First-principles data

[r2SCAN+rVV10] RbAgS3 (C2/c): average electron effective mass = 0.48 mₑ
[r2SCAN] La2Cu4SnGe3 (P-4m2): orbital-resolved DOS at EF for Ge 4p (eV⁻¹ per Ge atom) = 0.40
[r2SCAN+rVV10] La6Bi3As2Te (C2/m): heat of formation = -1.6 eV atom⁻¹
[r2SCAN+rVV10] As8Se3 (R-3m): 11 component of the elastic stiffness tensor in Voigt notation = 126 GPa, 12 component of the elastic stiffness tensor in Voigt notation = 40.3 GPa, 13 component of the elastic stiffness tensor in Voigt notation = 28.2 GPa, 33 component of the elastic stiffness tensor in Voigt notation = 28.2 GPa, 44 component of the elastic stiffness tensor in Voigt notation = 24.6 GPa, 14 component of the elastic stiffness tensor in Voigt notation = -14.6 GPa
[r2SCAN] La2Ir5Ge3 (Ibam): DOS at the Fermi level = 0.56 per eV per atom
[r2SCAN] Co3Sn4 (R-3m): N(EF) including spin-orbit coupling = 0.40 per eV per atom
[r2SCAN] LaPd3Au2 (P6/mmm): N(EF) including spin-orbit coupling = 0.35 per eV per atom
[r2SCAN+U] K2NpPuBr8 (P-1): volume per atom = 39 Å³/atom